| Crystal | System | Method | Remark | Segregation energy from the film's middle (negative if favorable) [eV per Lu] |
|---|---|---|---|---|
| free-standing (101)-oriented anatase TiO2 film (I41/amd, 6 cation layers thick) | dopants in the second cation layer: 2 Lu for Ti and 1 O vacancy in a bare 2×1 cell of 39 Å² | r²SCAN+rVV10 | this method missed its lab check | -0.058 |
| slab model of the monoclinic Hf0.5Zr0.5O2 (-111) surface (P21/c, free-standing, 6 cation layers) | Hf and Zr on alternating cation planes, unpassivated surfaces, 2 Lu_Hf and 1 V_O per 44 Å² supercell, dopants in the first (outermost) cation layer | PBEsol on r²SCAN+rVV10 geometries | the same calculation in r2SCAN+rVV10 missed its lab check | -0.791 |